{"compound": "CuLaGe", "space_group": "P-6m2, hexagonal", "system": "-0.75% (0001) biaxial strain", "method": "HSE06 hybrid DFT", "lowest optical phonon at the zone centre (negative if imaginary) [cm⁻¹]": 104.6}
{"compound": "Au5Hf", "space_group": "Cmmm, orthorhombic", "method": "r2SCAN+rVV10", "density of states within about 0.2 eV of the Fermi level [states/eV per atom]": 0.409}
{"compound": "Co7Pb", "space_group": "I4/mmm", "method": "DFT (PBEsol)", "elastic constant C13 [GPa]": 156.0, "elastic constant C33 [GPa]": 228.0, "elastic constant C44 [GPa]": 86.57, "largest spin moment on one atom [μB]": 1.645, "Poisson's ratio (Hill average)": 0.334, "longitudinal speed of sound in a polycrystal [km/s]": 5.014}
{"compound": "AlFeGe", "space_group": "I4mm, tetragonal", "method": "TPSS", "remark": "doubtful: it includes the strain energy of another functional's geometry", "energy of formation [eV per atom]": -0.22}
{"compound": "C10H16N2O3Te4", "space_group": "C2/c, monoclinic", "method": "PBEsol+D3(BJ)", "hole mass (harmonic mean over directions) [m_e]": 6.423}
{"compound": "Cd2Pb3S5", "space_group": "I4/mmm, tetragonal", "system": "(100) biaxial strain, ε∥ = +1.5%, ε⊥ = 0", "method": "DFT (PBEsol)", "calculated band gap [eV]": 0.41}
{"compound": "CmSe2", "space_group": "Fm-3m, cubic", "method": "DFT (PBEsol)", "net moment [μB per atom]": 2.02}
{"compound": "Pb4Co6ZrSi2", "space_group": "P-6m2, hexagonal", "method": "r2SCAN meta-GGA", "density of states within about 0.4 eV of the Fermi level [states/eV per atom]": 0.770}